Within DFT-r2SCAN, Pd2Zn (P-3m1) is found to have a plasma frequency of 4.63 eV, a rms Fermi velocity of 6.93 ×10⁵ m/s, a resistivity times mean free path of 17.1 ×10⁻¹⁶ Ω m², a lowest plasma frequency of 4.44 eV, a highest plasma frequency of 4.97 eV and a resistivity times mean free path along best axis of 14.7 ×10⁻¹⁶ Ω m².